First-principles data

Compound & Functional & Minimum atom–atom distance between film and substrate [Å] & Interface dipole Δ [eV] \\
\hline
Pnnm NiSb2(101) on Pm-3m Na3OCl(100) & r²SCAN+rVV10 & 2.21 & 2.92 \\